Within PBEsol, the BNZr2 (001) surface [Cmcm, No. 63] (8.0 Å film) is found to have a density of states N(E) averaged over approximately EF ± 0.2 eV of 0.570 states/eV per atom.

The (110) surface of In2BiO5 [C2/c] (10.0 Å film) was studied in HSE06 (remark: doubtful: it includes the strain energy of another functional's geometry), where its surface formation energy equals 0.86 J/m².

CrF6Ge2 [P-1, No. 2] was studied in BEEF-vdW, where its ΔEf equals -2.28 eV per atom.

the Cu2S3Si (010) surface [Fdd2, No. 43] (11.0 Å film) was studied in r2SCAN, where its surface formation energy equals 0.47 J/m².